{"formula": "amorphous HfO₂ on an amorphous SiO₂ substrate", "case": "Hf atom (bonded to 6 O at 2.01 to 2.81 Å; 2.0 Å from the defect's centre; 4.8 Å into the amorphous HfO2 from the interface) at an O vacancy (charge 0; 5.5 Å into the amorphous HfO2 from the interface) in a stack", "xc": "r2SCAN ΔSCF on HSE06 geometries", "remark": "atoms' shifts narrowly missed their lab check; one small model of the interface; the frozen core made Hf's shifts 21% too large in test molecules", "Hf 4f binding energy shift with respect to the same atom without the defect [eV]": -0.77}
{"formula": "bare RuAl(110)", "case": "F atom (in CF; bonded to C) of reacted CF2 (split into CF (on Ru) and F (on Al)), coverage 1.00 per nm²", "xc": "r2SCAN ΔSCF on r2SCAN+rVV10 geometries", "remark": "its lab check passed, but had no case like this; other products may be lower", "F 1s core-level binding energy (CLBE, Fermi-level reference, aligned to one measured peak) [eV]": 685.89}
{"formula": "Ir2 cluster on Co(0001)", "case": "lowest-energy 3D or upright configuration", "xc": "RPBE", "shortest Ir-Ir distance in the cluster [Å]": 2.27, "nearest-neighbor distance to a surface Co atom [Å]": 2.36, "Q_Bader of the cluster [e]": -0.42, "net Hirshfeld spin moment of the cluster [μ_B]": 1.3, "adhesion energy from a single-point free-cluster reference at the supported geometry (positive if bound) [eV]": 3.70}
{"formula": "TiCl₄ on the bare (101̄0) surface of wurtzite ZnO", "case": "coverage 0.75 per nm², reacted: split into TiCl3 (on O and Zn) and Cl (on Zn), 1 Ti-Cl bond opened", "xc": "RPBE-D3//r2SCAN+rVV10", "remark": "not checked against measurements; other products may be lower", "reactive adsorption energy from the gas (negative if exothermic) [eV]": -3.06}
{"formula": "single Ru adatom on clean GaN(101̄0)", "xc": "GGA-PBEsol", "remark": "the same calculation in r2SCAN+rVV10 missed its lab check on barriers", "Ea for hopping along the fast-diffusion direction [eV]": 0.425, "hopping diffusion barrier E_hop along the next-easiest direction after the easiest [eV]": 1.406}
{"formula": "aminated (001) facet of monoclinic HfO₂ with bridge sites occupied by NH₂ at 3.8 groups/nm² and OH at 3.8 groups/nm²", "case": "butanethiol adsorbed, 1.06 nm² periodic slab, gas held at 10 Pa", "xc": "transition-state theory on optB88-vdW//r2SCAN+rVV10", "remark": "not checked against measurements; the slab has a lower form", "log10 of the fractional coverage of physisorbed or chemisorbed intact molecules in equilibrium with the gas at 250 °C, not counting reactions": -6.0}
{"formula": "near-interface trivalent silicon (two Si back bonds, one O back bond), HfO₂/SiO₂ bilayer on Si(001)", "case": "0.5 Å into the Si from interface 4, the lower (001) face of Si against SiO2, total charge 0, reaction: Si-H + HCl → Si-Cl + H2", "xc": "HISS", "remark": "one path at one site in one model; not checked against measurements", "forward reaction barrier [eV]": 1.24, "energy of the transition state relative to the final state [eV]": 1.49, "energy difference between final and initial states, E_f − Ei [eV]": -0.26}
{"formula": "amorphous Si₃N₄ with 4.3 NH₂ and 4.3 NH per 100 Å² of surface", "case": "reaction N-H* + MoCl5 → N-MoCl4* + HCl at a full inhibitor layer of acetylacetone (enol) (bound by Hacac + NH2* → C5H7O2* + NH3; 3.4 per nm²), A = 1.16 nm² per cell", "xc": "HSE06-D3(BJ)//r2SCAN+rVV10", "remark": "not checked against measurements; from a constrained structure, not a true saddle; its edge-sharing tetrahedra may be unusually reactive; one patch of a glass that a learned potential made; the slab has a lower form", "saddle-point energy relative to the isolated reactants [eV]": 4.93, "energy barrier with respect to the adsorbed state [eV]": 6.38, "ΔE‡ shift of the TS level by the inhibitor (inhibited − uninhibited, best site on each) [eV]": 6.19}